DFT (PBEsol) run on (11-20) rhombohedral AlBNAs surface (#160), 8.1 Å film finished: mean nearest-neighbor separation = 1.732 Å, vertical distance between the film's topmost and bottommost nuclei = 7.211 Å, minimum interatomic distance = 1.417 Å